Calculated properties

With DFT (PBEsol), we obtain for Cd8SSe3Te4 [C2/m, monoclinic] (remark: doubtful) an average DOS within approximately ±0.4 eV of the Fermi level of 0.262 states/eV per atom. Calculations on Fe13Co3 [P4/mmm] (-1.5% biaxial strain in the (001) plane) with DFT (PBE) yield an a of 5.617 Å, a c-axis length of 5.796 Å, a density of 8.197 g cm⁻³, a mean nearest-neighbor separation of 2.455 Å, a shortest Fe nearest-neighbour distance of 2.452 Å and a largest Fe–ligand distance in the first coordination shell of 2.464 Å. With DFT (PBEsol), we obtain for NdLa [R-3m, rhombohedral] (+1.5% biaxial strain in the (0001) plane) a net magnetization of 2.06 μB per atom. Calculations on La2YLuO6 [Pm, monoclinic] (-1.2% uniaxial strain along [010]) with SevenNet-0 (machine-learned potential) yield an energy relative to the unstrained structure of 0.495 meV atom⁻¹ and an applied uniaxial stress (σ > 0 for tension) of -0.811 GPa. Calculations on an ultrathin sheet of W2S3Se (+1% biaxial strain in its plane) with DFT-LDA (remark: doubtful) yield an electron affinity χ of 4.12 eV. With rev-vdW-DF2, we obtain for WMo3O12 [Pm, monoclinic] (+4.5% biaxial strain in the (001) plane) an a of 4.043 Å, a b lattice parameter of 3.889 Å, a c-axis length of 13.32 Å, a density of 5.261 g cm⁻³, a mean nearest-neighbor separation of 1.790 Å and a shortest Mo nearest-neighbour distance of 1.684 Å. Calculations on AlAsO4 [P3_121, trigonal] with DFT (PBEsol) yield a conduction-band effective mass of 0.51 m_e. With DFT (PBEsol), we obtain for ScInN2 [C2/m, monoclinic] (-2.25% biaxial strain in the (001) plane) a cell volume per atom of 11.6 Å³ per atom. Calculations on BaAu2 [P6/mmm] with PBE+D3 yield a mean Fermi velocity ⟨vF⟩ of 7.070 10⁵ m/s. Calculations on NiAsVO5 [C2/c] with PBE+U yield an a of 7.836 Å, a b lattice parameter of 7.968 Å, a c-axis length of 7.347 Å and a β (conventional cell) of 121.5 deg. Calculations on Ta5Mo3 [R32, rhombohedral] with PET-OMat-S (machine-learned potential) yield a min. optical phonon freq. at Γ (imag. as negative) of 82.67 cm^-1. With PBE+D3(BJ), we obtain for CdHgCl4 [C2/m, monoclinic] (remark: without LO-TO splitting) a maximum zone-center phonon frequency (no LO-TO splitting) of 217 cm^-1. With DFT (PBE), we obtain for CsTlI2 [P4/mmm, tetragonal] an ε∞ (isotropic average) of 4.452 and an isotropically averaged refractive index n(λ → ∞) of 2.110. With DFT (PBE), we obtain for Re [P6_3/mmc, hexagonal] (+3% uniaxial strain along [0001]) an a of 2.757 Å, a c-axis length of 9.220 Å, a density of 20.38 g cm⁻³, a mean nearest-neighbor separation of 2.757 Å, a shortest Re nearest-neighbour distance of 2.757 Å and a largest Re–ligand distance in the first coordination shell of 2.801 Å. Experiment gives unstrained Re (hcp, P63/mmc) a density of 21200 kg/m³. With r2SCAN meta-GGA, we obtain for LaCuSTe [P2_1/c, monoclinic] (-0.75% biaxial strain in the (010) plane) a largest La–ligand distance in the first coordination shell of 3.669 Å and a strain perpendicular to the (010) plane of 0.486 %. With DFT (PBE), we obtain for Ag6AsPO8 [P23] (at 16 GPa) (remark: doubtful) an average DOS within approximately ±0.4 eV of the Fermi level of 0.074 states/eV per atom. With DFT (PBE), we obtain for WMoAl10 [P312, trigonal] (+4.5% shear strain between [11-20] and [1-100]) a mean nearest-neighbor separation of 2.748 Å, a shortest Mo nearest-neighbour distance of 2.742 Å and a largest Mo–ligand distance in the first coordination shell of 2.901 Å. Calculations on Rb2AuInBr6 [Fm-3m] with PET-OMat-S (machine-learned potential) yield a ΔHf of -1.15 eV per atom. With DFT (PBEsol), we obtain for KAuO [P6_3/mmc, hexagonal] a cell volume per atom of 19.3 Å³ per atom. Calculations on Ga2AlAs3 [I-4m2, tetragonal] (+2% biaxial strain in the (001) plane) with HSE06@PBE yield a calculated bandgap energy of 0.99 eV. With DFT-LDA, we obtain for BaSnO2 [P4mm, tetragonal] an isotropic shear modulus μ (Hill approximation) of 34.27 GPa, a Young's modulus (Voigt–Reuss–Hill average) of 88.81 GPa, an elastic modulus C11 of 124.7 GPa, an elastic modulus C12 of 92.12 GPa and an elastic modulus C13 of 58.09 GPa. With DFT (PBEsol), we obtain for CdCl2-type NiCl2 [R-3m, rhombohedral] a calculated bandgap energy of 0.86 eV. As measured, NiCl2 (R-3m) has a band gap of 4.7 eV. Calculations on β-K2CO3 [C2/c] with HSE06 hybrid DFT yield a calculated lowest direct bandgap of 5.489 eV. Calculations on PtNi3GeSi3 [Pm, monoclinic] with r2SCAN meta-GGA yield an average DOS within approximately ±0.2 eV of the Fermi level of 0.303 states/eV per atom.